DFT results

When Pd4Cd3Al (I4/mmm) is calculated with MACE-MPA-0 (machine-learned potential), the volume is 17 Å³/atom.